second transition state in the aqueous cleavage of the Ta-O bond of TaO(OH)2-OTaO(OH)2 (a cluster model of Ta2O5) by HO2⁻ (keeping its O-O bond), 3 further explicit waters, etchant at 1 mol/L, a path on which the metal first binds the new group; at this point: H transfer / B3LYP-D4/C-PCM / Ta–O(leaving group) distance 1.976 Å / imaginary frequency (absolute value) 512 cm-1
third intermediate in the aqueous cleavage of the Ta-O bond of TaO(OH)2-OTaO(OH)2 (a cluster model of Ta2O5) by HO2⁻ (keeping its O-O bond), 3 further explicit waters, etchant at 1 mol/L, a path on which the metal first binds the new group; at this point: with the bond whole and a new group other than water on the metal / B3LYP-D4/C-PCM / Ta–O(leaving group) distance 1.934 Å
Ru (P63/mmc), Ta-O pair (Ta on Ru's site and interstitial O), 96-site supercell / r2SCAN / Ta–O distance in the lowest-energy configuration found 1.94 Å
entrance-channel complex of the gas-phase Ta(CH3O)2(NH2)3 + NH3 → Ta(CH3O)(NH2)4 + CH3OH protolysis, total electron spin 0 / ωB97X-D3(BJ) / Ta–O separation for the bond that undergoes scission in the reaction 1.97 Å / Ta-O Mayer bond order (bond broken by the reaction) 0.96 / H–N separation for the bond that undergoes scission in the reaction 1.01 Å / H-N Mayer bond order (bond broken by the reaction) 0.95 / Ta-N bond distance (bond that forms during the reaction) 2.37 Å / Ta–N Mayer BO (bond made in the reaction) 0.40
first transition state for Ta–O bond cleavage in TaO(OH)2-OTaO(OH)2 (Ta2O5 cluster model) by H3PO4 in water, 2 further explicit waters, etchant at 1 mol/L, a path on which the metal first binds the new group; at this point: Ta-O forms / B3LYP-D4/C-PCM / Ta–O(leaving group) distance 1.899 Å / imaginary frequency (absolute value) 57 cm-1 / bond-forming Ta–O distance 3.102 Å / angle between the incoming and leaving groups at the reaction center 76 degrees